First-principles data

crystal & space group & system & functional & result \\
\hline
Ti$_{2}$FeIr$_{2}$PdAl$_{2}$ & P$\bar{4}$m2 & (001) in-plane biaxial strain of -1% & AM05 & magnetic moment 0.1 μB/atom \\
Cu$_{2}$SiSe$_{3}$ & Imm2 & - & HSE06 & volume 21 Å³/atom \\